Simulation summary

r2SCAN with semicore states gives amorphous In-Ga-Zn-O (In:Ga:Zn = 1:3:2) (pristine) (remark: such values missed their lab check, which had only other elements; a learned potential made the glass) a mean absolute C_Q(¹¹⁵In), avg. of 8 quenched samples of 227 MHz, a ¹¹⁵In NMR quadrupolar coupling C_Q (mean absolute value, minimum over 8 melt-quench models) of 194 MHz, a highest per-sample mean magnitude of the ¹¹⁵In nuclear quadrupole coupling constant C_Q across 8 quenched samples of 275 MHz and a 1σ scatter of the mean absolute C_Q = e²qQ/h of ¹¹⁵In over 8 quenched samples of 24 MHz. r2SCAN with semicore states predicts that the 30 In atoms in amorphous In-Ga-Zn-O (In:Ga:Zn = 5:1:6) (sample 5, generated by quenching, no defect introduced) (remark: such values missed their lab check, which had only other elements; a learned potential made the glass) has an average absolute nuclear quadrupole coupling constant C_Q of ¹¹⁵In across all sites of 212 MHz, a mean indium-115 quadrupolar coupling magnitude C_Q for the 19 atoms with 5 oxygen nearest neighbours of 224 MHz and a mean indium-115 quadrupolar coupling magnitude C_Q for the 10 atoms with 6 oxygen nearest neighbours of 190 MHz. LAK on r2SCAN geometries gives the 60 In atoms in amorphous In-Ga-Zn oxide (In:Ga:Zn = 10:1:1) (defect-free, quenched sample 6) (remark: such values missed their lab check, which had only other elements; a learned potential made the glass) an average absolute nuclear quadrupole coupling constant C_Q of ¹¹⁵In across all sites of 209 MHz, a mean indium-115 quadrupolar coupling magnitude C_Q for the 25 atoms with 5 oxygen nearest neighbours of 211 MHz and a mean indium-115 quadrupolar coupling magnitude C_Q for the 32 atoms with 6 oxygen nearest neighbours of 204 MHz. LAK on r2SCAN geometries gives the 12 In atoms in amorphous In-Ga-Zn-O (In:Ga:Zn = 1:1:4) (sample 5, generated by quenching, no defect introduced) (remark: such values missed their lab check, which had only other elements; a learned potential made the glass) an average absolute nuclear quadrupole coupling constant C_Q of ¹¹⁵In across all sites of 171 MHz, a mean indium-115 quadrupolar coupling magnitude C_Q for the 8 atoms with 5 oxygen nearest neighbours of 174 MHz and a mean indium-115 quadrupolar coupling magnitude C_Q for the 3 atoms with 6 oxygen nearest neighbours of 158 MHz.